DFT results

When hexagonal TiMnB in #189 is calculated with DFT-r2SCAN, the orbital-resolved DOS at EF for Ti 3d (eV⁻¹ per Ti atom) is 0.47, the orbital-resolved DOS at EF for Mn 3d (eV⁻¹ per Mn atom) is 0.45 and the orbital-resolved DOS at EF for B 2p (eV⁻¹ per B atom) is 0.14.
When Zr3Pd4P4 in Immm is calculated with DFT-HSE06, the theoretical Eg is 0.00 eV.
We ran r²SCAN+rVV10 on monoclinic CsZr₂Cl₇ in #11 and found that its average net Bader charge per Cs atom is 0.89 e, its average net Bader charge per Zr atom is 1.99 e and its average net Bader charge per Cl atom is -0.70 e.
We ran DFT-r2SCAN on ScNiPdAu in I-4m2 and found that its 11 component of the elastic stiffness tensor in Voigt notation is 201 GPa, its 12 component of the elastic stiffness tensor in Voigt notation is 126 GPa, its 13 component of the elastic stiffness tensor in Voigt notation is 132 GPa, its 33 component of the elastic stiffness tensor in Voigt notation is 204 GPa, its 44 component of the elastic stiffness tensor in Voigt notation is 75.9 GPa and its 66 component of the elastic stiffness tensor in Voigt notation is 78.6 GPa.
We ran r²SCAN+rVV10 on HgGa2Br8 in C2/m and found that its formation energy from the elements is -0.81 eV atom⁻¹.
We ran DFT-r2SCAN on Mg2Pt in Pnma and found that its ε1 at 633 nm is -17 and its optical dielectric constant (imaginary part, 633 nm) is 15.
When hexagonal Zr₅AgSb₃ in #193 is calculated with DFT-r2SCAN, the ε1 at 633 nm is 1.8 and the optical dielectric constant (imaginary part, 633 nm) is 20.
When NiRhPd4 in C2/m is calculated with DFT-r2SCAN, the Drude plasma frequency is 5.74 eV, the RMS Fermi velocity is 4.49 ×10⁵ m/s, the ρ·λ is 8.19 ×10⁻¹⁶ Ω m², the lowest free-carrier plasma energy is 5.03 eV, the largest intraband plasma frequency is 6.51 eV and the electrical resistivity times electron mean free path (ρ·λ) for transport along the best axis is 5.96 ×10⁻¹⁶ Ω m².
We ran DFT-r2SCAN on ScTiPt2Cu2Al2 in P-4m2 and found that its Drude plasma frequency is 3.49 eV, its RMS Fermi velocity is 3.70 ×10⁵ m/s, its ρ·λ is 15.8 ×10⁻¹⁶ Ω m², its lowest free-carrier plasma energy is 3.35 eV, its largest intraband plasma frequency is 3.56 eV and its electrical resistivity times electron mean free path (ρ·λ) for transport along the best axis is 15.4 ×10⁻¹⁶ Ω m².
When monoclinic BiSb₃O₉ in #11 is calculated with DFT-r2SCAN, the 11 component of the elastic stiffness tensor in Voigt notation is 257 GPa, the 12 component of the elastic stiffness tensor in Voigt notation is 67.4 GPa, the 13 component of the elastic stiffness tensor in Voigt notation is 123 GPa, the 22 component of the elastic stiffness tensor in Voigt notation is 326 GPa, the 23 component of the elastic stiffness tensor in Voigt notation is 37.2 GPa and the 33 component of the elastic stiffness tensor in Voigt notation is 240 GPa.
We ran r²SCAN+rVV10 shifted to the HSE06 gap on monoclinic TlPtH₂Cl₈ in #12 and found that its refractive index n (λ → ∞) is 2.26, its optical dielectric constant is 5.13, its index of refraction at 589 nm is 2.31, its birefringence Δn at long wavelengths is 0.235, its optical anisotropy Δn (589 nm) is 0.491 and its optical absorption edge at 1 μm⁻¹ (direct transitions only) is 0.98 eV.
When orthorhombic Sc₄Ni₃Ir in #47 is calculated with DFT-r2SCAN, the width of the hyperbolic region is 0.00 eV and the avg. Im ε_inter for λ from 800 to 2500 nm is 23.
When CaWB3 in P21/m is calculated with DFT-r2SCAN, the interband contribution to ε2 at 0.5 eV is 38, the interband contribution to ε2 at 0.75 eV is 39, the interband contribution to ε2 at 1 eV is 27, the interband contribution to ε2 at 1.25 eV is 18, the interband contribution to ε2 at 1.5 eV is 19 and the interband contribution to ε2 at 2 eV is 18.
When orthorhombic Sc₂NiAs in #38 is calculated with DFT-r2SCAN, the n(As 4p) per atom summed over filled states is 4.1 and the arsenic 4p band centre (filled states only, Fermi level at zero) is -3.99 eV.
When monoclinic PtICl₃ in #12 is calculated with r²SCAN+rVV10, the n(Pt 5d) per atom summed over filled states is 8.2, the mean energy of the filled platinum 5d states measured from the valence band edge is -3.97 eV, the n(I 5p) per atom summed over filled states is 4.7, the mean energy of the filled iodine 5p states measured from the valence band edge is -2.82 eV, the n(Cl 3p) per atom summed over filled states is 5.4 and the mean energy of the filled chlorine 3p states measured from the valence band edge is -2.50 eV.
When tetragonal Y₃ScAg₄ in #123 is calculated with DFT-r2SCAN, the n(Y 4d) per atom summed over filled states is 2.2, the yttrium 4d band centre (filled states only, Fermi level at zero) is -1.90 eV, the n(Sc 3d) per atom summed over filled states is 1.8, the scandium 3d band centre (filled states only, Fermi level at zero) is -1.67 eV, the n(Ag 4d) per atom summed over filled states is 9.7 and the silver 4d band centre (filled states only, Fermi level at zero) is -5.25 eV.
We ran DFT-r2SCAN on YInSn2 in I4/mmm and found that its volume per atom is 25.4 A^3/atom.
We ran DFT-r2SCAN on tetragonal Li₂SrPaF₈ in #82 and found that its saturation magnetisation μ_0M_s is 0.073 T.
We ran DFT-r2SCAN on orthorhombic Zr₂PdAu in #26 and found that its n(Zr 4d) per atom summed over filled states is 3.0, its zirconium 4d band centre (filled states only, Fermi level at zero) is -2.22 eV, its n(Pd 4d) per atom summed over filled states is 9.1, its palladium 4d band centre (filled states only, Fermi level at zero) is -3.86 eV, its n(Au 5d) per atom summed over filled states is 9.4 and its gold 5d band centre (filled states only, Fermi level at zero) is -5.69 eV.
When orthorhombic Bi₂CuSbS₅ in #36 is calculated with r²SCAN shifted to the HSE06 gap + SOC, the refractive index na at 589 nm is 4.54, the refractive index nb at 589 nm is 4.24 and the real part of the refractive index for E ∥ c at 589 nm is 4.04.
We ran DFT-r2SCAN on Na2LiSc3Se6 in C2/m and found that its average electron effective mass is 0.70 m₀.
When CsTlAg2F6 in R3 is calculated with r²SCAN shifted to the HSE06 gap, the refractive index n (λ → ∞) is 1.64, the optical dielectric constant is 2.69, the index of refraction at 589 nm is 1.68, the birefringence Δn at long wavelengths is 0.009, the optical anisotropy Δn (589 nm) is 0.018 and the optical absorption edge at 1 μm⁻¹ (direct transitions only) is 3.12 eV.
We ran DFT-r2SCAN on FeCo2Ni in Cmme and found that its Drude plasma frequency is 6.53 eV, its RMS Fermi velocity is 6.01 ×10⁵ m/s, its ρ·λ is 9.38 ×10⁻¹⁶ Ω m², its lowest free-carrier plasma energy is 6.42 eV, its largest intraband plasma frequency is 6.63 eV and its electrical resistivity times electron mean free path (ρ·λ) for transport along the best axis is 8.68 ×10⁻¹⁶ Ω m².
When tetragonal BaCa₂LaPt in #123 is calculated with DFT-r2SCAN, the ⟨V_Bader⟩(Ba) is 44.2 Å³, the ⟨V_Bader⟩(Ca) is 21.1 Å³, the ⟨V_Bader⟩(La) is 50.2 Å³ and the ⟨V_Bader⟩(Pt) is 58.2 Å³.